Simulation summary

Nb$_{3}$Ga$_{2}$C in P4$_{1}$32
functional: PET-OMAD-S (machine-learned potential)
lowest optical phonon at the zone centre (negative if imaginary): 95.21 cm⁻¹

tungsten sulfide selenide in P$\bar{6}$m2, neutral missing W atom (next to 6 Se), 24 atoms/cell
functional: rev-vdW-DF2
remark: doubtful
net spin moment of the cell: 0.114 μB
largest spin moment on one atom: 0.010 μB

Ti3VN2 in Imma
functional: DFT-r2SCAN
volume: 11.9 Å³/atom

ordered K$_{0.5}$Na$_{0.5}$CuTe (11$\bar{2}$0) in P$\bar{3}$m1, 11.0 Å thick film
functional: r²SCAN+SOC
remark: doubtful: it includes the strain energy of another functional's geometry
surface energy: 0.43 J/m2